First-principles data

[r²SCAN] NbMo₃ in Immm: density of states N(E) averaged over approximately E_F ± 0.2 eV = 0.473 states/eV per atom, mean magnitude of the group velocity on the Fermi surface = 7.363 10⁵ m/s, orientationally averaged unscreened plasma frequency = 7.601 eV, orientationally averaged ρλ figure of merit = 7.785 10⁻¹⁶ Ω m²
[r2SCAN+D3(BJ)-ATM] Y₃RhZn₂ in P4/mmm: density of states N(E) averaged over approximately E_F ± 0.2 eV = 0.625 states/eV per atom
[r²SCAN] Ga₂TeSe in R3̄m, strained +1.5% in shear between [112̄0] and [11̄00]: density of states N(E) averaged over approximately E_F ± 0.2 eV = 0.406 states/eV per atom, mean magnitude of the group velocity on the Fermi surface = 9.351 10⁵ m/s, elastic strain energy = 0.518 meV/atom, σ_shear = 0.425 GPa
[GGA-PBEsol] PdCu₂ in C2/m, at 2 gigapascals: density of states N(E) averaged over approximately E_F ± 0.2 eV = 0.351 states/eV per atom
[DFT-LDA] ZrV₃C₄ in Pm3̄m, lattice parameters set to TaV₃C₄ values: density of states N(E) averaged over approximately E_F ± 0.2 eV = 0.508 states/eV per atom
[HSE] MgAgCu2 in P4/mmm, on the lattice of MgRhCu2: density of states N(E) averaged over approximately E_F ± 0.2 eV = 0.228 states/eV per atom, mean magnitude of the group velocity on the Fermi surface = 12.58 10⁵ m/s
[GGA-PBEsol] LuHfZr₂ in Cmmm: density of states N(E) averaged over approximately E_F ± 0.2 eV = 1.407 states/eV per atom, mean magnitude of the group velocity on the Fermi surface = 3.882 10⁵ m/s, isotropic shear modulus μ (Hill approximation) = 39.66 GPa, Young's modulus E in the Hill approximation = 103.0 GPa, orientationally averaged unscreened plasma frequency = 5.465 eV, orientationally averaged ρλ figure of merit = 7.272 10⁻¹⁶ Ω m²
[MS-B86bl] Mo₂MnVPt₄ in Cmmm (remark: doubtful): density of states N(E) averaged over approximately E_F ± 0.2 eV = 0.680 states/eV per atom, electron spin polarization in an energy window around E_F = -1.06 %, highest spin moment of any atom = 3.430 μ_B
[r²SCAN] Fe₅Ga in Cmmm, biaxial ε_∥ = +0.8%, (001) plane: density of states N(E) averaged over approximately E_F ± 0.2 eV = 0.544 states/eV per atom, electron spin polarization in an energy window around E_F = -34.48 %, highest spin moment of any atom = 2.821 μ_B, elastic strain energy = 0.674 meV/atom, avg. in-plane stress (+ = tension) = 1.057 GPa
[DFT-LDA] YCoAl₅ in P4/mmm, +2% strain applied along the [100] axis: density of states N(E) averaged over approximately E_F ± 0.2 eV = 0.279 states/eV per atom
[vdW-DF3-opt1] NbGe2 in P6222 (remark: doubtful: the average over energy may be far from the value at the Fermi level itself, and can even change the other way): density of states N(E) averaged over approximately E_F ± 0.2 eV = 0.416 states/eV per atom
[DFT-LDA] CaGeN in P4/nmm, +2% uniaxial strain along [001]: density of states N(E) averaged over approximately E_F ± 0.2 eV = 0.179 states/eV per atom
[MS0] VRu₅ in Cmmm: density of states N(E) averaged over approximately E_F ± 0.2 eV = 0.990 states/eV per atom
[vdW-DF3-opt2] ScZn₂ in P3̄m1: density of states N(E) averaged over approximately E_F ± 0.2 eV = 0.577 states/eV per atom
[r²SCAN] NiAuCu₂ in R3m: density of states N(E) averaged over approximately E_F ± 0.2 eV = 0.539 states/eV per atom, mean magnitude of the group velocity on the Fermi surface = 5.521 10⁵ m/s, electron spin polarization in an energy window around E_F = -38.04 %, highest spin moment of any atom = 0.470 μ_B
[HSE] NbW in Cmmm: density of states N(E) averaged over approximately E_F ± 0.2 eV = 0.617 states/eV per atom, mean magnitude of the group velocity on the Fermi surface = 7.586 10⁵ m/s
[TM] Nb₆WAl in Cmmm: density of states N(E) averaged over approximately E_F ± 0.2 eV = 0.795 states/eV per atom
[r2SCAN+D3(BJ)] In4GaAsBi4 in Imm2, on the lattice of In4GaAsSb4: density of states N(E) averaged over approximately E_F ± 0.2 eV = 0.035 states/eV per atom
[BEEF-vdW] AgCuSb in F4̄3m, biaxial ε_∥ = -3%, (001) plane: density of states N(E) averaged over approximately E_F ± 0.2 eV = 0.368 states/eV per atom, mean magnitude of the group velocity on the Fermi surface = 9.004 10⁵ m/s, avg. in-plane stress (+ = tension) = -2.167 GPa
[WC] PdCu₄Bi in F4̄3m: density of states N(E) averaged over approximately E_F ± 0.2 eV = 0.401 states/eV per atom
[HSEsol] AgCuHgPbTe₄ in I4̄, lattice parameters set to AgCuHgGeTe₄ values: density of states N(E) averaged over approximately E_F ± 0.2 eV = 0.062 states/eV per atom
[DFT-LDA] Ba₄GeP in P4/mmm: density of states N(E) averaged over approximately E_F ± 0.2 eV = 0.799 states/eV per atom
[LAK] TiPd₂ in Immm: density of states N(E) averaged over approximately E_F ± 0.2 eV = 0.453 states/eV per atom, mean magnitude of the group velocity on the Fermi surface = 4.211 10⁵ m/s
[HSEsol] CrCuTe4 in P2/m: density of states N(E) averaged over approximately E_F ± 0.2 eV = 0.210 states/eV per atom, electron spin polarization in an energy window around E_F = 18.88 %, highest spin moment of any atom = 3.325 μ_B